Computed values

Q: What does HSE06 give for tungsten on the hafnium site in o-HfO2 in Pca21 (charge -2, spin 1, about C1 symmetry, nucleus: Hf with 7 O at 2.05 to 2.24 Å, 3.39 Å from the atom with the most spin) (remark: this charge is never the stable one; the electron may be partly the host's own)?
A: The net spin on the atom (in its Voronoi cell) is 0.006 electrons, the net s spin on the atom (in its PAW sphere) is 0.001 electrons and the net d spin on the atom (in its PAW sphere) is 0.005 electrons.

Q: What does r²SCAN on HSE06 geometries give for Ga on Si's site next to interstitial F in 4H-SiC in P63mc (4H polytype, charge -1, spin 1/2, on the hexagonal site of Si, about C1 symmetry, nucleus: Si with 4 C at 1.83 to 1.89 Å, 1.83 Å from the atom with the most spin, mean of 2 alike) (remark: this charge is never the stable one)?
A: The net spin on the atom (in its Voronoi cell) is 0.008 electrons.